Simulation summary

crystal, case, functional, remark, result
cleavage of one Al–Cl bond of Al(acac)Cl2* to yield Al(acac)Cl* and Cl* on the Al/Sc-terminated (111) surface of Al3Sc, acac: acetylacetonate, RPBE//rev-vdW-DF2, this method puts whole depositions too far uphill, "surface reaction energy ΔE, each adsorbate in its own cell -0.17 eV"
hydroxylated m-ZrO2(-111) with 4.5 bridging OH groups per nm², "reaction O-H* + HfCl4 → O-HfCl3* + HCl (first ligand exchange), surface supercell of 1.33 nm²", HSE06-D3(BJ)//r²SCAN+rVV10, not checked against measurements, "net reaction energy including product desorption, from separated reactants to separated products -2.29 eV; reaction energy ΔE, separated reactants → adsorbed products (before desorption) -2.99 eV; desorption energy E_des (gaseous product) 0.70 eV"